Computed values

With DFT-r2SCAN, we obtain for the (C_As–Se_As) defect complex in ZB GaAs (charge 0, Cs symmetry, local vibrational mode: the 2nd highest of 3) a harmonic frequency of 566 cm-1, a harmonic frequency calculated in the 64-atom host supercell with one k-point of 574 cm-1 and a harmonic frequency with ¹³C substituted for ¹²C at the defect C atom of 545 cm-1.
Calculations on an ordered monolayer of the carboxylic acid C12H24O3 (R-COOH → RCOO* + ½ H2, R = 11-hydroxyundecyl) on bare Al(111) (3.63 molecules per nm², 1 per cell) with rev-vdW-DF2 (remark: this kind of calculation missed its lab check; such tilts were far too large) yield a chain tilt with respect to the substrate normal of 49 °.
With DFT-r2SCAN, we obtain for Cr segregant at the Ti-terminated Ir(111)/TiN(111) coincidence interface (interfacial solute density of one atom per 1.02 nm², 16:13 surface cells in coincidence at 13.9°, TiN side strained by 0.8% and 0.8%) (remark: not checked against measurements; an idealized interface, with no sites tried inside the TiN; the conductor would break within itself first) a solute free-surface segregation energy, TiN fracture surface vs bulk Ir substitutional site (negative if favourable) of 1.54 eV.
With DFT-PBEsol, we obtain for the band of the O-H stretch of hydrogen-bonded OH bonded to Si (one mode per cell) at the reacting site after the step O-Ru(C5H5)* + H2O + H2O → O-Ru(OH)* + CpH + H2O (earlier: RuCp2 binds at O-H and loses Cp as CpH) on (101) surface of α-cristobalite SiO₂ with 4.9 Q³ silanols/nm² (1.6 nm² per periodic cell) (remark: the product may have lower forms) an avg. bond length (stretching bonds) of 1.015 angstrom.
With detailed balance with unit sticking on r2SCAN+rVV10//rev-vdW-DF2, we obtain for Al(N(CH3)2)2Cp adsorbed on Al-terminated D023-ZrAl3(110) (remark: the same calculation in rev-vdW-DF2 missed its lab check on binding energies) a log10 k_des (s⁻¹) at 200 °C of -12.2, a log10 k_des (s⁻¹) at 300 °C of -6.4 and a log10 k_des (s⁻¹) at 400 °C of -2.4.
With DD-PBE0 on HSE06 geometries, we obtain for the (Cd_Ga–Zn_Ga) defect complex in zinc blende GaP (charge -1, spin 1/2, about Cs symmetry, nucleus: P with 4 Ga at 2.35 to 2.37 Å, 3.73 Å from the atom with the most spin, mean of 2 alike) (remark: the isotropic part lacks core polarization) an A_iso(³¹P) of 9.84 MHz and an anisotropic part of the ³¹P hyperfine tensor, (A∥ − a_iso)/2 of 11.1 MHz.
With ωB97M-V//ωB97X-D3(BJ), we obtain for the gas-phase dissociative electron attachment e⁻ + Ge(hmds)2 → Ge(hmds) + hmds⁻ (hmds: bis(trimethylsilyl)amido) (remark: not checked against measurements) an Eth (thermochemical, 0 K) of 1.00 eV.
Calculations on a Sn_Te center in zinc blende ZnTe (1×10²⁰ cm⁻³ of defects in the -2 charge state, neglecting phonon-carrier scattering) with r2SCAN + T-matrix and Boltzmann transport (remark: this method missed its lab check on dopants that give free carriers; the defect's scattering is probably a little low; the change in the bonds probably reaches beyond the atoms calculated) yield a phononic thermal conductivity kph at 200 K of 19.8 W/mK, a phononic thermal conductivity kph at 400 K of 10.3 W/mK and a phononic thermal conductivity kph at 600 K of 6.68 W/mK.
With r2SCAN+rVV10, we obtain for a Ta atom (bonded to 4 N) of intact adsorbed Ta(NtBu)(NEt2)3 on NiSi(010) (clean surface, Pnma indexing, b = shortest axis) (0.44 nm⁻² coverage) (remark: the thin slab distorts; the surface is metastable, as it has a lower form) a shortest Ta–N bond length of 1.77 angstrom, a longest Ta–N bond of 2.21 angstrom and a height above the topmost non-hydrogen atom of the adsorbate-free surface of 3.1 angstrom.
Calculations on the reaction SiH3CH3* → SiH2CH3* + H* on Si-terminated tetragonal MoSi2(112) precovered with 6.5 CH3 per nm² (1.24 nm² cell) with harmonic transition-state theory on RPBE//rev-vdW-DF2 (remark: the surface itself rearranges; the layer rearranges into a lower form than its reference; the layer has a lower arrangement that the search missed; the barrier may be far too high, as the path may not begin at the reactant's lowest pose; counts from the reactant's rearranged layer; the top may be too high, as its layer is in a higher form than the reactant's; may include a further rebuilding of the surface; the barrier may be far too high, as the top wasn't joined to the reactant; no saddle, as the path falls straight to the products; the reactant is unbound in this method, so this means little) yield a base-10 logarithm of the forward reaction rate constant in s⁻¹ at 200 °C of -6.1, a base-10 logarithm of the forward reaction rate constant in s⁻¹ at 300 °C of -3.2 and a base-10 logarithm of the forward reaction rate constant in s⁻¹ at 400 °C of -1.2.
Calculations on an In atom (bonded to 5 O at 2.06 to 2.26 Å) in a-InZnO (In:Zn = 1:1) (sample 6, generated by quenching, no defect introduced) with DFT-r2SCAN (remark: such values missed their lab check, which had only other elements; a learned potential made the glass) yield a quadrupole coupling constant C_Q of ¹¹⁵In of 333 MHz and an electric field gradient asymmetry parameter of 0.58.
Calculations on one impact of a neutral 25 eV Ar atom on bare Si0.5Ge0.5(100), with buckled dimers (p(2×2)) (incident along the normal, aimed at a point 0.1 Å from the middle of the widest gap between the top atoms, on a line that passes 0.51 Å from Ge 2.9 Å below the top and 1.52 Å from Ge 4.3 Å below the top, slab at 0 K) with DFT-r2SCAN (remark: not checked against measurements; one trajectory, not a mean; too near zero to tell its sign) yield an energy of the relaxed post-impact slab and all outgoing species at rest, relative to the initial slab plus the isolated projectile of 0.05 eV.